Computed values

transition-state theory on rev-vdW-DF2//r2SCAN+rVV10 (no better than guessing on published processes) run on wurtzite CoO(0001) with 5.7 bridging OH per nm² (a model of cobalt's native oxide) versus amorphous SiO2 with 4.1 OH per nm², initial uptake of Hf(NO3)4 with no inhibitor, precursor gas at 10 Pa (remark: this method missed its lab check on sticking probabilities; first steps on ideal surfaces, not a film's selectivity; one patch of a glass that a learned potential made; the slab has a lower form; this approach missed its lab check on selectivity; this method nearly closes the oxide's gap; uptake on oxidised Co may be too high) finished: log10 of the uptake rate on oxidised Co over that on SiO2 (150 °C) = 4.7, log10 of the uptake rate on oxidised Co over that on SiO2 (250 °C) = 5.0, log10 of the uptake rate on oxidised Co over that on SiO2 (350 °C) = 5.2